Simulation summary

We ran r²SCAN on Cd1 Pb3 Sn1 Te5 (R3m) (-0.8% isotropic strain within the (0001) plane) and found that its lattice parameter along the a axis is 4.498 Å, its c-axis lattice parameter is 55.94 Å, its D<sub>calc</sub> is 7.577 g/cm3, its nearest-neighbor distance averaged over all atoms is 3.171 Å, its smallest first-neighbour distance of cadmium is 3.077 Å and its maximum first-shell bond length around cadmium is 3.081 Å.

When Fe4 Ni1 Pt3 (Pmmm) is calculated with PET-OMat-S (machine-learned potential), the V/N is 13.3 Å³/atom.